Simulation summary

| Crystal | Space group | System | Functional | Remark | top zone-centre optical mode [cm-1] |
|---|---|---|---|---|---|
| tetragonal Ba₂PbSnSe₆ | P4/mmm, tetragonal | - | SevenNet-l3i5 (machine-learned potential) | without LO-TO splitting | 212 |
| alpha-alane (AlH₃) | - | under 3 GPa pressure | PBE | without LO-TO splitting | 1996 |
| YSc2N3 | P-3m1 | - | r2SCAN | without LO-TO splitting | 634 |
| trigonal Hg₂H | P3̄m1, trigonal | in the Ag₂H lattice | SevenNet-0 (machine-learned potential) | without LO-TO splitting | 187 |
| monoclinic GaSb₁₁ | Cm, monoclinic | - | PET-MAD-S 1.6 (machine-learned potential) | without LO-TO splitting | 159 |
| Li2TaNbO6 | Amm2 | at 5 GPa | PBEsol | without LO-TO splitting | 912 |
| ZrTi7N4 | Amm2 | - | PET-MAD-S 1.6 (machine-learned potential) | without LO-TO splitting | 634 |
| zinc-blende gallium bismuthide | F4̄3m, cubic | in the GaSb lattice | vdW-DF-C09 | without LO-TO splitting | 215 |